Simulation summary

MoSeTe in P3m1, +3% shear strain between [11-20] and [0001] by HSE06@PBE => computed smallest direct gap 1.329 eV
B1 TlCl by DFT (PBE) => computed smallest direct gap 2.553 eV [measured: TlCl (CsCl structure, Pm-3m): smallest direct gap 3.41 eV (4.2 K, X6+ to X6-)]
SnGeSeTe in No. 31, under uniaxial strain of +1.5% in the [100] direction, other dimensions fixed by PBE+SOC => computed smallest direct gap 0.467 eV
AlB5N6 in P-62m, +3% uniaxial strain along [1-100], other dimensions held by r2SCAN+D3(BJ) => computed smallest direct gap 4.325 eV
SnTiSrBaO6 in No. 25 by r2SCAN meta-GGA => computed smallest direct gap 3.540 eV
Zn4CdMgO6 in No. 8 by r2SCAN meta-GGA => computed smallest direct gap 1.245 eV
anhydrite (CaSO4) in Cmcm, +0.5% biaxial strain in the (100) plane by DFT (PBEsol) => computed smallest direct gap 6.518 eV
HfZrTi2S8 in Pm, -2.4% biaxial strain in the (001) plane by DFT (PBEsol) => computed smallest direct gap 0.334 eV
hexagonal WSi2, under biaxial strain of +1.6% in the (0001) plane by HSEsol => computed smallest direct gap 0.992 eV
SnGe3Si2N8 in No. 6, under biaxial strain of +0.8% in the (001) plane by HSE06@PBE => computed smallest direct gap 3.573 eV
AlGaIn2N4 in No. 8, +1.5% uniaxial strain parallel to [100] by DFT (PBE) => computed smallest direct gap 0.676 eV
Al3GaSb2As2 in No. 6, +1% uniaxial strain parallel to [010] by HSE06@PBE => computed smallest direct gap 0.980 eV
HfTi3O8 in P-42m by optB88-vdW => computed smallest direct gap 2.550 eV
MgZnSe2 in Cm, +1.6% biaxial strain in the (100) plane, other dimensions held by LAK => computed smallest direct gap 2.834 eV
InAlN2 in R3m, at 8 GPa by HSE06@PBE => computed smallest direct gap 2.056 eV [measured: Al0.5In0.5N (alloy, wurtzite, P63mc): optical gap 2.56 eV (film, sputtered on sapphire, degenerate n-type 10^20-10^21 cm-3, Burstein-Moss shifted)]
MoWS4, two-dimensional (2D) nanosheet, uniaxial Δa/a_0 = +1%, with a the shortest lattice vector by HSE06@PBE => computed smallest direct gap 2.351 eV